With r2SCAN+rVV10, we obtain for a surface Mo atom (bonded to 10 Mo, and to Co of the adsorbate; 0.1 Å above the adsorbate-free surface's top heavy atom; one of 3 alike) beside the adsorbed product of the step Co(C5H5)(CO)* → Co(C5H5)* + CO* (earlier: CoCp(CO)2 dissociates at its bond to CO) on bare (110)-oriented molybdenum surface (0.89 nm⁻² coverage) (remark: the product may have lower forms) a lower end of the Mo–Mo bond-length range of 2.64 Å, a max. Mo-Mo bond distance of 3.23 Å and a Mo–Co bond length to the adsorbate of 2.34 Å.